| compound | space group | case | method | remark | result | observed |
|---|---|---|---|---|---|---|
| CaMo2O7 | P21 | - | DFT-HSE06 | - | electronic permittivity 2.60; lowest optical vibration at Γ 40 cm⁻¹; highest vibration at Γ, with the longitudinal shift 1044 cm⁻¹ | - |
| Al1 Mo2 Tc3 W1 | #129 | - | DFT-r2SCAN | - | volume 15 Å³/atom | - |
| TbNbO4 | I41/amd | - | DFT-r2SCAN | - | share of the positive part of the expansion at 300 K that modes with a negative Grüneisen parameter cancel, by r2SCAN 38 %; mean linear thermal expansion at 300 K in the full quasi-harmonic approximation by r2SCAN 3.4 10⁻⁶/K; highest thermal expansion in any direction at 300 K by r2SCAN 11.4 10⁻⁶/K; lowest thermal expansion in any direction at 300 K by r2SCAN -0.9 10⁻⁶/K; thermal expansion along the least expanding axis at 300 K by r2SCAN -0.9 10⁻⁶/K; spread of the thermal expansion among the three axes at 300 K by r2SCAN 12.3 10⁻⁶/K | - |
| ordered CdAs0.5P0.5 | #19 | temperature: 300 | r²SCAN+rVV10 | - | lattice thermal conductivity along c at 300 K by the Boltzmann equation in r2SCAN 1.82 W/(m K) | - |
| ordered Mg0.25Hg0.25Zn0.5Se | #121 | - | r²SCAN's bands fitted to HSE06's (with spin-orbit coupling) | - | band gap of the bands used, in HSE06 with spin-orbit coupling 1.87 eV | - |
| O9 Ta2 Ti2 | #59 | (110) face | DFT-r2SCAN | - | ionization energy 7.4 eV | - |
| Hf1 Lu3 Pt4 Sn4 | #121 | - | DFT-r2SCAN | - | volume 23 Å³/atom | - |
| Ag4 Au1 Cu3 Li16 Sb8 | #115 | - | r²SCAN+rVV10 | - | net moment 0.0 μB/atom | - |
| Mo1 S1 Se1 | #186 | - | HSE06+D3 | - | net moment 0.0 μB/atom | - |
| Zr6CN5 | P-31m | - | DFT-r2SCAN | - | energy of formation -1.7 eV/atom | - |
| Ag2 As2 O12 Si1 Th1 Zn2 | #15 | - | DFT-r2SCAN | - | density 6.18 g/cm³; energy above competing phases 48 meV/atom; cohesive energy 4.86 eV/atom | - |
| AlBO3 | C2/c | - | DFT-HSE06 | - | computed band gap 7.9 eV | - |
| Sb2 Sn1 | #164 | - | r²SCAN+rVV10, from the Fermi surface | - | mean plasma frequency 9.94 eV | - |
| Mg1 O6 Pb2 W1 | #205 | - | DFT-r2SCAN | - | energy of formation -2.1 eV/atom | - |
| C2 Mo3 | #12 | - | anisotropic Eliashberg theory in r²SCAN | - | superconducting temperature by anisotropic Eliashberg theory in r2SCAN 21.1 K | C2 Mo3 (hexagonal, P63/mmc): superconducting temperature 8 K |
| Cu3 K2 Se3 | #12 | (001) face | r²SCAN+rVV10 | - | surface energy 0.4 J/m2 | - |
| In1 Mg1 Nb1 Ru1 | #216 | - | DFT-HSE06 | - | computed band gap 1.0 eV | - |
| Ag3Au2In | R32 | - | G0W0 from r²SCAN | - | lifetime of electrons at 2 eV by G0W0 14.2 fs; inelastic mean free path of electrons at 2 eV by G0W0 17.0 nm; inelastic mean free path of electrons at 5 eV by G0W0 4.6 nm; lifetime of holes at 2 eV by G0W0 15.7 fs; inelastic mean free path of holes at 2 eV by G0W0 16.0 nm | - |
| C14 Laves phase TmRe2 | - | - | DFT-r2SCAN | 4f moments left out | net moment 0.0 μB/atom | - |
| Ga3 Li1 P4 Sn1 | #156 | (0001) face | r²SCAN+rVV10 | - | surface energy 0.4 J/m2 | - |
| N1 O3 Ta1 Ti1 | #19 | - | DFT-r2SCAN | - | volume 10 Å³/atom | - |
| Al5 Li1 Sc2 | #139 | spin-orbit: if heavy | phonons alone in r²SCAN, at 300 K | - | phonon-limited resistivity at 300 K in r2SCAN, with any correction for spin-orbit coupling 12.56 μΩ cm; mean free path of electrons at 300 K in r2SCAN, with any correction for spin-orbit coupling 13.4 nm | - |
| Ag1 Ga1 Zn2 | #187 | - | r²SCAN+rVV10 | - | energy of formation 0.0 eV/atom | - |
| K1 Se1 Tl1 | #31 | - | r²SCAN+rVV10 | - | energy of formation -0.8 eV/atom | - |
| K1 Nb1 Se2 | #187 | - | DFT-HSE06 | - | computed least direct gap 1.34 eV | - |
| LiZnGaGeP2S2 | P-4 | - | DFT-HSE06 | - | net moment 0.0 μB/atom | - |
| Cu3 O11 Ta3 Ti1 | #9 | temperature: 300 | Boltzmann equation in r²SCAN | - | mean lattice thermal conductivity at 300 K by the Boltzmann equation in r2SCAN 1.61 W/(m K); lattice thermal conductivity in its worst direction at 300 K by the Boltzmann equation in r2SCAN 1.29 W/(m K); ratio of the best direction's lattice thermal conductivity to the worst's at 300 K by the Boltzmann equation in r2SCAN 1.70; mean width of the phonons, as a share of their frequency, at 300 K by the Boltzmann equation in r2SCAN 5.17 %; share of the lattice thermal conductivity that is tunnelling between modes at 300 K by the Boltzmann equation in r2SCAN 47.59 % | - |
| Ir4Sn7Ge | P-43m | - | r²SCAN, for the best-conducting or the mean polarisation | above a zero of ε1 at 2.43 eV that is too damped to count | energy of the lowest plasmon for the best-conducting or the mean polarisation 16.64 eV | - |
| Ti2Nb3Co4CuGe5 | R3m | - | DFT-r2SCAN | - | shear modulus 98 GPa; Young's modulus 248 GPa | - |
| O6 Sr3 W1 | #14 | - | DFT-r2SCAN | - | lattice thermal conductivity in its best direction at 300 K by the Boltzmann equation in r2SCAN 1.89 W/(m K) | - |
| B4 Ba1 Be4 O21 Si4 Sr2 | #31 | - | DFT-r2SCAN | - | static permittivity 10 | - |
| GaBi | P4/nmm | - | r²SCAN+rVV10, from the optical spectrum | - | plasma energy of the free electrons 3.81 eV | - |